Calculated properties

Antisite disorder in Al3Nb (space group I4/mmm) (D022 structure, long-range order parameter 0.75, where 1 is ordered and 0 random) was studied in PBEsol, where its N(EF) equals 0.37 states/(eV atom) and its per-atom energy increase over the pristine crystal equals 0.161 eV/atom. A free-standing (110) slab, 4 nm thick, of rhodium aluminide (RhAl) (space group Pm-3m, #221) (19-atomic-layer-thick film) was studied in r2SCAN, where its N(EF) equals 0.236 states/(eV atom). Randomly placed interstitial H atoms in WSi2 (space group I4/mmm) (12.2 per 100 lattice sites) was studied in LDA on PBEsol geometries, where its N(EF) equals 0.22 states/(eV atom). Within PBEsol on rescaled r²SCAN geometries, a free-standing (100) slab, 0.61 nm thick, of scandium trialuminide (Al3Sc) (space group Pm-3m, #221) (ordered array of 6 hydrogen adatoms per nm² on the upper face of 3 atomic layers ending in aluminum on both sides) is found to have a DOS at EF per conductor atom of 0.517 states/(eV atom). A free-standing 0.71 nm thick (100) film of CoSi2 (space group Fm-3m) (5 atomic layers, both faces Si-terminated, with 7.1 F atoms/nm² adsorbed in an ordered layer on the top face) was studied in r2SCAN, where its DOS at EF per conductor atom equals 0.405 states/(eV atom). A free-standing (10-10) slab, 3.05 nm thick, of ruthenium (Ru) (space group P63/mmc, #194) (26 atomic layers thick, outermost Ru layer on each side 0.78 Å from the subsurface layer before relaxation) was studied in r2SCAN (remark: magnetic here, unlike the bulk, perhaps spuriously; functionals differ widely on its moments), where its N(EF) equals 0.826 states/(eV atom). Within RPBE on rescaled r²SCAN geometries, a free-standing (101) slab, 2.96 nm thick, of molybdenum disilicide (MoSi2) (space group I4/mmm, #139) (30 atomic planes, both surfaces ending in Si 0.99 Å above the adjacent Mo plane as cut) is found to have a N(EF) of 0.243 states/(eV atom). A free-standing (001) slab, 0.62 nm thick, of Ru2Si (space group Pnma, #62) (10 atomic planes, both surfaces ending in Si 0.24 Å above the adjacent Ru plane as cut) was studied in RPBE on rescaled r²SCAN geometries, where its N(EF) equals 0.714 states/(eV atom). Within r²SCAN on PBEsol geometries, a random distribution of Al on the Hf sublattice of HfAl3 (space group I4/mmm, #139) (DO22 structure, 6.2 defects/100 lattice sites = 25% of Hf positions) is found to have a N(EF) of 0.33 states/(eV atom). Within LDA on PBEsol geometries, random vacancies on the Al sublattice of ReAl6 (space group Cmcm, #63) (c = 6.1/100 per lattice site, or 7% relative to Al sites only) (remark: the perfect host distorts too; many defects may have changed form on relaxing; not fully relaxed) is found to have a N(EF) of 0.36 states/(eV atom). Randomly placed interstitial C atoms in NiSi (space group Pnma) (6.2 per 100 lattice sites, begun on the site that a DFT search chose) was studied in r²SCAN on PBEsol geometries (remark: the interstitials may not be on their most stable site; a cell changed shape, which a film might not allow; not fully relaxed), where its N(EF) equals 0.31 states/(eV atom). Within PBEsol, randomly placed Cu atoms on Al sites in CuAl2 (space group I4/mcm) (11.9 per 100 lattice sites, or 18% of the Al sites) (remark: the lattice partly rebuilt itself on relaxing; a cell changed shape, which a film might not allow) is found to have a N(EF) of 0.33 states/(eV atom). Within r²SCAN on PBEsol geometries, a random distribution of interstitial carbon in titanium (Ti) (space group P63/mmc, #194) (3.1 defects per 100 lattice sites) is found to have a N(EF) of 0.72 states/(eV atom). A random distribution of Si on the Ti sublattice of pentatitanium trisilicide (Ti5Si3) (space group P63/mcm, #193) (c = 6.2/100 per lattice site, or 10% relative to Ti sites only) was studied in LDA on PBEsol geometries, where its N(EF) equals 0.70 states/(eV atom). Within PBEsol on rescaled r²SCAN geometries, an unsupported nanowire of diameter 1.55 nm with its axis along [100], made of silver (Ag) (space group Fm-3m, #225) (45 atoms per unit cell) is found to have a N(EF) of 0.252 states/(eV atom). Random vacancies on the Si sublattice of palladium silicide (Pd2Si) (space group P-62m, #189) (c = 5.8/100 per lattice site, or 17% relative to Si sites only) was studied in PBEsol (remark: many defects may have changed form on relaxing; a cell changed shape, which a film might not allow), where its N(EF) equals 0.36 states/(eV atom). Within RPBE on rescaled r²SCAN geometries, a free-standing (100) slab, 1.1 nm thick, of cobalt monosilicide (CoSi) (space group P213, #198) (20 atomic planes, top and bottom Co/Si-terminated and truncated 1.32 Å above the next Co/Si plane) (remark: functionals differ widely on its moments) is found to have a N(EF) of 0.685 states/(eV atom). Within LDA on PBEsol geometries, anti-site disordering in CaAl2 (space group Fd-3m, #227) (chemical long-range order 0.76 on a scale from 0 for random to 1 for ordered) is found to have a N(EF) of 0.51 states/(eV atom) and a per-atom energy increase over the pristine crystal of 0.134 eV/atom. A free-standing 0.48 nm diameter [100] nanowire of PtAl (space group P213) (6 atoms per repeat, as Al3Pt3) was studied in RPBE on rescaled r²SCAN geometries (remark: partly reconstructed from the ideal cut), where its N(EF) equals 0.395 states/(eV atom). Within PBEsol + non-self-consistent spin-orbit coupling on rescaled r²SCAN geometries, an unsupported nanowire of diameter 0.44 nm with its axis along [110], made of rhodium silicide (RhSi) (space group P213, #198) (Rh4Si4 per period, 8 atoms in total) (remark: partly reconstructed from the ideal cut) is found to have a N(EF) of 0.841 states/(eV atom). Within RPBE on rescaled r²SCAN geometries, a free-standing (110) slab, 1.09 nm thick, of iridium (Ir) (space group Fm-3m, #225) (slab of 8 atomic layers, ordered H adlayer (9.5 atoms/nm²) on the top surface) is found to have a DOS at EF per conductor atom of 1.37 states/(eV atom). Randomly placed Cl atoms on Ru sites in RuAl (space group Pm-3m) (6.1 per 100 lattice sites, or 12% of the Ru sites) was studied in LDA on PBEsol geometries (remark: many defects may have changed form on relaxing), where its N(EF) equals 0.56 states/(eV atom). Within r2SCAN, a free-standing (010) slab, 0.62 nm thick, of titanium disilicide (TiSi2) (space group Fddd, #70) (a < b < c, 9 atomic layers thick, both surfaces Si-terminated, cut 0.72 Å above the next Ti plane) is found to have a N(EF) of 0.530 states/(eV atom). A free-standing (111) slab, 0.43 nm thick, of AlIr (space group Pm-3m, #221) (5 atomic layers, symmetric Al termination) was studied in r2SCAN, where its N(EF) equals 0.833 states/(eV atom). A free-standing (0001) slab, 0.72 nm thick, of tantalum nitride (TaN) (space group P-6m2, #187) (ordered array of 6.7 oxygen adatoms per nm² on the upper face of 5 atomic layers ending in tantalum on both sides) was studied in r2SCAN (remark: a slightly lower magnetic state may exist), where its DOS at EF per conductor atom equals 0.526 states/(eV atom). A free-standing 1.76 nm thick (111) film of Rh (space group Fm-3m) (8 atomic layers, with 8 O atoms/nm² adsorbed in an ordered layer on the top face) was studied in r2SCAN (remark: magnetic here, unlike the bulk, perhaps spuriously; functionals differ widely on its moments), where its DOS at EF per conductor atom equals 1.30 states/(eV atom). A free-standing 1.29 nm thick (100) film of NiAl (space group Pm-3m) (9 atomic layers, both faces Al-terminated) was studied in r2SCAN, where its N(EF) equals 0.413 states/(eV atom). A free-standing 2.34 nm thick (110) film of Ta (space group Im-3m) (10 atomic layers) was studied in PBEsol on rescaled r²SCAN geometries, where its N(EF) equals 1.31 states/(eV atom). a-Ir80Al20 (quenched from the melt) was studied in PBEsol (remark: a learned potential made the glass), where its DOS at the Fermi level equals 0.89 states/(eV atom). Within r2SCAN, a free-standing (11-20) slab, 1.17 nm thick, of tungsten carbide (WC) (space group P-6m2, #187) (8-atomic-layer-thick film) (remark: magnetic here, unlike the bulk, perhaps spuriously; functionals differ widely on its moments) is found to have a N(EF) of 0.215 states/(eV atom). An unsupported nanowire of diameter 0.44 nm with its axis along [10-10], made of molybdenum phosphide (MoP) (space group P-6m2, #187) (Mo3P3 per period, 6 atoms in total) was studied in r2SCAN (remark: partly reconstructed from the ideal cut; magnetic here, unlike the bulk, perhaps spuriously; another spin state competes), where its N(EF) equals 0.427 states/(eV atom). Within LDA on PBEsol geometries, a random distribution of Zr on the Si sublattice of zirconium monosilicide (ZrSi) (space group Cmcm, #63) (c = 6.2/100 per lattice site, or 12% relative to Si sites only) is found to have a N(EF) of 0.53 states/(eV atom).